{"formula": "C", "sg": "No. 227", "case": "Li at a substitutional site", "xc": "HSE06", "shortest Li–C separation, defect charge +1 [Å]": 1.72, "Li off-site displacement, q = +1 [Å]": 0.47, "shortest Li–C separation, defect charge 0 [Å]": 1.75, "Li off-site displacement, q = 0 [Å]": 0.10, "shortest Li–C separation, defect charge -1 [Å]": 1.68, "Li off-site displacement, q = -1 [Å]": 0.14}